DFT results

Task: estimate the r²SCAN shifted to the HSE06 gap result for triclinic AgTe₂F₉ (space group P-1, triclinic).
Answer: onset of direct absorption at 1 per μm 5.53 eV, computed onset above band gap 0.03 eV, onset of direct absorption at 10 per μm 5.64 eV, direct absorption at 589 nm 0.00 per μm and efficiency of an ideal solar cell 0.5 μm thick by direct absorption 0.0 %